Simulation summary

At the HSE06 level, Ba$_2$V$_2$Se$_2$OF$_2$ (I4/mmm) (remark: not the ground state) shows an arithmetic mean of the Voigt and Reuss shear moduli of 41.50 GPa, a Hill-averaged Young's modulus of 103.1 GPa, an elastic stiffness coefficient c$_{11}$ of 151.5 GPa, an elastic stiffness coefficient c$_{12}$ of 49.23 GPa, an elastic stiffness coefficient c$_{13}$ of 41.02 GPa and an elastic stiffness coefficient c$_{33}$ of 74.11 GPa. According to SevenNet-0 (machine-learned potential), Be$_3$CdSe$_2$Te$_2$ (C2) has an arithmetic mean of the Voigt and Reuss shear moduli of 20.21 GPa, a Hill-averaged Young's modulus of 54.08 GPa, a highest Gamma-point phonon wavenumber of the calculated cell of 488.6 cm-1, a mixing enthalpy with respect to I-42d Be$_2$SeTe and I-42d Cd$_2$SeTe of 47.34 meV per atom, a Poisson's ratio (Hill) of 0.338 and a longitudinal wave velocity of the polycrystalline aggregate of 4.042 km s⁻¹. At the SevenNet-0 (machine-learned potential) level, ZrNiZnAl (P-6m2) shows an arithmetic mean of the Voigt and Reuss shear moduli of 33.38 GPa, a Hill-averaged Young's modulus of 92.65 GPa, an elastic stiffness coefficient c$_{11}$ of 180.0 GPa, an elastic stiffness coefficient c$_{12}$ of 125.5 GPa, an elastic stiffness coefficient c$_{13}$ of 110.8 GPa and an elastic stiffness coefficient c$_{33}$ of 186.7 GPa. According to SevenNet-l3i5 (machine-learned potential), ReFeB$_2$ (Amm2) has an arithmetic mean of the Voigt and Reuss shear moduli of 90.63 GPa, a Hill-averaged Young's modulus of 246.9 GPa, a Poisson's ratio (Hill) of 0.362, a longitudinal wave velocity of the polycrystalline aggregate of 5.926 km s⁻¹, an aggregate shear-wave velocity V$_S$ of 2.754 km s⁻¹ and an elastic Debye temperature θ$_D$ of 441.3 K. According to HSE06, BaAuIn$_5$ (P4/mmm) has an arithmetic mean of the Voigt and Reuss shear moduli of 21.20 GPa, a Hill-averaged Young's modulus of 54.58 GPa, an elastic stiffness coefficient c$_{11}$ of 76.32 GPa, an elastic stiffness coefficient c$_{12}$ of 25.93 GPa, an elastic stiffness coefficient c$_{13}$ of 27.05 GPa and an elastic stiffness coefficient c$_{33}$ of 71.99 GPa. At the PET-OMAD-S (machine-learned potential) level, SrIr$_2$Si$_2$ (I4/mmm) shows an arithmetic mean of the Voigt and Reuss shear moduli of 85.89 GPa, a Hill-averaged Young's modulus of 206.2 GPa, an elastic stiffness coefficient c$_{11}$ of 261.4 GPa, an elastic stiffness coefficient c$_{12}$ of 94.87 GPa, an elastic stiffness coefficient c$_{13}$ of 62.47 GPa and an elastic stiffness coefficient c$_{33}$ of 136.2 GPa. At the SevenNet-l3i5 (machine-learned potential) level, Ba2Ag2S2Se (C2/m) shows an arithmetic mean of the Voigt and Reuss shear moduli of 16.71 GPa, a Hill-averaged Young's modulus of 44.22 GPa, a Poisson's ratio (Hill) of 0.323, a longitudinal wave velocity of the polycrystalline aggregate of 3.512 km s⁻¹, an aggregate shear-wave velocity V$_S$ of 1.797 km s⁻¹ and an elastic Debye temperature θ$_D$ of 195.0 K. At the PBEsol level, BeAg2GeO4 (I-4) shows an arithmetic mean of the Voigt and Reuss shear moduli of 20.99 GPa, a Hill-averaged Young's modulus of 59.74 GPa, an elastic stiffness coefficient c$_{11}$ of 179.3 GPa, an elastic stiffness coefficient c$_{12}$ of 123.5 GPa, an elastic stiffness coefficient c$_{13}$ of 110.8 GPa and an elastic stiffness coefficient c$_{33}$ of 139.6 GPa. According to PET-OMAD-S (machine-learned potential), ordered HgSe$_{0.2}$Te$_{0.8}$ (I-4) has an arithmetic mean of the Voigt and Reuss shear moduli of 11.70 GPa, a Hill-averaged Young's modulus of 32.09 GPa, an elastic stiffness coefficient c$_{11}$ of 54.06 GPa, an elastic stiffness coefficient c$_{12}$ of 33.32 GPa, an elastic stiffness coefficient c$_{13}$ of 37.28 GPa and an elastic stiffness coefficient c$_{33}$ of 49.26 GPa. At the r2SCAN level, chalcopyrite CuGaS2 (I-42d) shows an arithmetic mean of the Voigt and Reuss shear moduli of 38.54 GPa, a Hill-averaged Young's modulus of 100.5 GPa, an elastic stiffness coefficient c$_{11}$ of 115.5 GPa, an elastic stiffness coefficient c$_{12}$ of 68.43 GPa, an elastic stiffness coefficient c$_{13}$ of 70.58 GPa and an elastic stiffness coefficient c$_{33}$ of 118.1 GPa. At the PET-OMAD-S (machine-learned potential) level, Sr$_2$SbBr (I4$_1$/amd) shows an arithmetic mean of the Voigt and Reuss shear moduli of 19.28 GPa, a Hill-averaged Young's modulus of 46.94 GPa, an elastic stiffness coefficient c$_{11}$ of 80.33 GPa, an elastic stiffness coefficient c$_{12}$ of 9.50 GPa, an elastic stiffness coefficient c$_{13}$ of 7.39 GPa and an elastic stiffness coefficient c$_{33}$ of 47.44 GPa. At the SevenNet-0 (machine-learned potential) level, Al$_4$BAs$_5$ (R3m) shows an arithmetic mean of the Voigt and Reuss shear moduli of 32.18 GPa, a Hill-averaged Young's modulus of 83.54 GPa, an elastic stiffness coefficient c$_{11}$ of 111.6 GPa, an elastic stiffness coefficient c$_{12}$ of 47.79 GPa, an elastic stiffness coefficient c$_{13}$ of 41.78 GPa and an elastic stiffness coefficient c$_{33}$ of 136.2 GPa. At the PET-OMat-S (machine-learned potential) level, Ga$_6$AlN$_7$ (I-4m2) shows an arithmetic mean of the Voigt and Reuss shear moduli of 108.6 GPa, a Hill-averaged Young's modulus of 268.5 GPa, an elastic stiffness coefficient c$_{11}$ of 341.4 GPa, an elastic stiffness coefficient c$_{12}$ of 41.46 GPa, an elastic stiffness coefficient c$_{13}$ of 125.5 GPa and an elastic stiffness coefficient c$_{33}$ of 257.5 GPa. At the SevenNet-0 (machine-learned potential) level, Ca$_4$PBiO (I4mm) shows an arithmetic mean of the Voigt and Reuss shear moduli of 24.41 GPa, a Hill-averaged Young's modulus of 62.62 GPa, an elastic stiffness coefficient c$_{11}$ of 87.36 GPa, an elastic stiffness coefficient c$_{12}$ of 33.55 GPa, an elastic stiffness coefficient c$_{13}$ of 29.65 GPa and an elastic stiffness coefficient c$_{33}$ of 73.33 GPa. According to PET-OMat-S (machine-learned potential), Sc3CoNiZn (I4/mmm) has an arithmetic mean of the Voigt and Reuss shear moduli of 39.49 GPa, a Hill-averaged Young's modulus of 103.7 GPa, a highest Gamma-point phonon wavenumber of the calculated cell of 264.6 cm-1, a mixing enthalpy with respect to P4/mmm Sc$_3$Co$_2$Zn and P4/mmm Sc$_3$Ni$_2$Zn of 7.533 meV per atom, a Poisson's ratio (Hill) of 0.313 and a longitudinal wave velocity of the polycrystalline aggregate of 5.234 km s⁻¹. At the PET-OMAD-S (machine-learned potential) level, Ca$_2$AuMg (P4/mmm) shows an arithmetic mean of the Voigt and Reuss shear moduli of 19.08 GPa, a Hill-averaged Young's modulus of 48.99 GPa, an elastic stiffness coefficient c$_{11}$ of 64.33 GPa, an elastic stiffness coefficient c$_{12}$ of 15.17 GPa, an elastic stiffness coefficient c$_{13}$ of 31.47 GPa and an elastic stiffness coefficient c$_{33}$ of 55.74 GPa. According to PET-OMat-S (machine-learned potential), Cd3Hg2Zn2Te7 (R3m) has an arithmetic mean of the Voigt and Reuss shear moduli of 15.13 GPa, a Hill-averaged Young's modulus of 39.76 GPa, an elastic stiffness coefficient c$_{11}$ of 58.30 GPa, an elastic stiffness coefficient c$_{12}$ of 24.50 GPa, an elastic stiffness coefficient c$_{13}$ of 22.16 GPa and an elastic stiffness coefficient c$_{33}$ of 66.48 GPa. At the PET-OMat-S (machine-learned potential) level, ordered Mg$_{0.8}$Hg$_{0.2}$S$_{0.2}$Se$_{0.8}$ (R3m) shows an arithmetic mean of the Voigt and Reuss shear moduli of 15.76 GPa, a Hill-averaged Young's modulus of 42.42 GPa, an elastic stiffness coefficient c$_{11}$ of 71.26 GPa, an elastic stiffness coefficient c$_{12}$ of 35.14 GPa, an elastic stiffness coefficient c$_{13}$ of 31.07 GPa and an elastic stiffness coefficient c$_{33}$ of 74.86 GPa. At the MACE-MPA-0 (machine-learned potential) level, TiNi2 (Cmcm) shows an arithmetic mean of the Voigt and Reuss shear moduli of 55.63 GPa, a Hill-averaged Young's modulus of 149.2 GPa, a highest Gamma-point phonon wavenumber of the calculated cell of 237.5 cm-1, a Poisson's ratio (Hill) of 0.341, a longitudinal wave velocity of the polycrystalline aggregate of 5.594 km s⁻¹ and an aggregate shear-wave velocity V$_S$ of 2.748 km s⁻¹. According to PET-OMAD-S (machine-learned potential), Sr$_2$AuP (R3m) has an arithmetic mean of the Voigt and Reuss shear moduli of 16.13 GPa, a Hill-averaged Young's modulus of 42.10 GPa, an elastic stiffness coefficient c$_{11}$ of 55.03 GPa, an elastic stiffness coefficient c$_{12}$ of 27.77 GPa, an elastic stiffness coefficient c$_{13}$ of 24.31 GPa and an elastic stiffness coefficient c$_{33}$ of 61.10 GPa. At the Stillinger-Weber (force field) level, Cd$_7$Se$_6$Te (R3m) shows an arithmetic mean of the Voigt and Reuss shear moduli of 28.50 GPa, a Hill-averaged Young's modulus of 72.08 GPa, an elastic stiffness coefficient c$_{11}$ of 90.20 GPa, an elastic stiffness coefficient c$_{12}$ of 31.95 GPa, an elastic stiffness coefficient c$_{13}$ of 29.62 GPa and an elastic stiffness coefficient c$_{33}$ of 96.64 GPa. At the PET-OMAD-S (machine-learned potential) level, ordered Al$_{0.25}$In$_{0.75}$P$_{0.75}$As$_{0.25}$ (Pm) shows an arithmetic mean of the Voigt and Reuss shear moduli of 30.52 GPa, a Hill-averaged Young's modulus of 79.24 GPa, a Poisson's ratio (Hill) of 0.298, an estimated Vickers hardness (empirical correlation) of 4.608 GPa, a longitudinal wave velocity of the polycrystalline aggregate of 4.840 km s⁻¹ and an aggregate shear-wave velocity V$_S$ of 2.594 km s⁻¹. According to MACE-MPA-0 (machine-learned potential), Zr$_8$Pt$_2$CuNi (I4/mmm) has an arithmetic mean of the Voigt and Reuss shear moduli of 56.76 GPa, a Hill-averaged Young's modulus of 150.9 GPa, a highest Gamma-point phonon wavenumber of the calculated cell of 217.1 cm-1, a mixing enthalpy with respect to P4/mmm Zr$_4$PtCu and P4/mmm Zr$_4$PtNi of 1.520 meV per atom, a Poisson's ratio (Hill) of 0.330 and a longitudinal wave velocity of the polycrystalline aggregate of 5.046 km s⁻¹. At the PET-OMAD-S (machine-learned potential) level, RuPSe (P2$_1$/c) shows an arithmetic mean of the Voigt and Reuss shear moduli of 104.4 GPa, a Hill-averaged Young's modulus of 256.7 GPa, a Poisson's ratio (Hill) of 0.230, a longitudinal wave velocity of the polycrystalline aggregate of 6.390 km s⁻¹, an aggregate shear-wave velocity V$_S$ of 3.784 km s⁻¹ and an elastic Debye temperature θ$_D$ of 495.0 K.